DFT results

| compound | case | theory | result |
|---|---|---|---|
| SiHCl3 adsorbed on Si-terminated CoSi2(111) precovered with 1.8 PF3 per nm² | 1.12 nm² cell | rev-vdW-DF2 | Cl–Si bond distance in the adsorbate 2.05 Å; Si–H bond distance in the adsorbate 1.48 Å |
| SiH2Cl2 adsorbed on silicon-terminated IrSi(011) (lattice axes b < a < c) with a precoverage of 7.6 Si per nm² | 1.57 nm² cell | rev-vdW-DF2 | Cl–Si bond distance in the adsorbate 2.06 Å; maximum Si-H bond length within the adsorbate 1.49 Å |